First-principles data

Q: What does PBEsol on r²SCAN+rVV10 geometries give for an m-ZrO2 (-111) slab in vacuum (P21/c, 10 cation layers) (pristine surface) (remark: not checked against measurements)?
A: The surface formation energy (mean of both faces) is 1.08 J m⁻², the ΔE vs. bulk monoclinic (P21/c) is 149.4 meV per cation and the magnitude of the vacuum-level step across the film is 0.00 eV.

Q: What does r²SCAN+rVV10 give for an m-HfO2 (-101) slab in vacuum (P21/c, 8 cation layers) (35 Å² surface cell, 1 HF added to each of the top and bottom faces) (remark: not checked against measurements)?
A: The surface formation energy (mean of both faces, relative to the crystal and free HF at 0 K) is 0.64 J m⁻², the E_form from bulk monoclinic P21/c and free molecular HF at 0 K is 172.1 meV per cation and the integral adsorption energy per HF, starting from the uncovered film (negative for exothermic uptake) is -2.630 eV.